[DFT-r2SCAN] Cs3AgF4 (space group Immm), neutral Ag vacancy, 32-atom cell: net magnetic moment of the simulation cell (spin only) = 1 μB, largest on-site spin moment = 0.455 μB